Simulation summary

Formula & Space group & System & Method & Remark & Surface energy [J m-2] \\
\hline
rhombohedral Ba2N (dibarium nitride) & R-3m & (10-11) facet, film thickness 16.8 Å & PBEsol & - & 0.30 \\
LiInSi2O6 & C2/c & (001) surface, 10.1 Å film & SevenNet-l3i5 (machine-learned potential) & - & 1.16 \\
orthorhombic InPt4 & Imma & (001) facet, film thickness 20.8 Å & HSE06 & doubtful: it includes the strain energy of another functional's geometry & 1.63 \\
tetragonal RhIr2Cr & I-4m2 & (100) facet, film thickness 7.5 Å & r2SCAN & - & 2.76 \\